DFT results

PW91 gives a freestanding sheet of ScTeCl (with the lattice vectors of GaTeCl) an electron affinity of 5.24 eV. PBEsol gives InAlAsSb in P3m1 (+0.5% uniaxial strain along [11-20]) (remark: without LO-TO splitting) a highest-frequency Γ mode without LO–TO splitting of 293 cm^-1.